Simulation summary

- freestanding HfO2 membrane with (112) faces and 8 cation layers, derived from the tetragonal P42/nmc polymorph, indexing cell: 3.6 × 3.6 × 5.2 Å, adsorbate: O (as peroxide), coverage per face: 3 O per 36 Å² cell: r2SCAN+rVV10 (remark: not checked against measurements; it may have no barrier to the lower form; only metastable) effective coordination number in cation layer 1 (counted from the surface, mean of both faces) 7.0, effective coordination number in cation layer 2 (counted from the surface, mean of both faces) 6.5, effective coordination number in cation layer 3 (counted from the surface, mean of both faces) 7.4, effective coordination number in cation layer 4 (counted from the surface, mean of both faces) 6.4
- unsupported (001) nanosheet comprising 6 cationic layers of m-Hf0.5Zr0.5O2 (P21/c), alternately stacked Hf and Zr planes, 2 Cl replacing one O at a coverage of 1 substitution(s) per 27 Å² cell on each face: r2SCAN+rVV10 (remark: not checked against measurements) effective coordination number in cation layer 1 (counted from the face with the higher vacuum level) 5.3, effective coordination number in cation layer 2 (counted from the face with the higher vacuum level) 6.9, effective coordination number in cation layer 3 (counted from the face with the higher vacuum level) 6.8, effective coordination number in cation layer 4 (counted from the face with the higher vacuum level) 6.8, effective coordination number in cation layer 5 (counted from the face with the higher vacuum level) 7.0, effective coordination number in cation layer 6 (counted from the face with the higher vacuum level) 5.5
- freestanding ZrO2 membrane with (101) faces and 5 cation layers, derived from the tetragonal P42/nmc polymorph, Miller indices refer to a 3.6 × 3.6 × 5.2 Å cell, 2×1 supercell, clean surfaces: r2SCAN+rVV10 (remark: not checked against measurements) effective coordination number in cation layer 1 (counted from the surface, mean of both faces) 6.0, effective coordination number in cation layer 2 (counted from the surface, mean of both faces) 6.9, effective coordination number in cation layer 3 (counted from the surface, mean of both faces) 6.9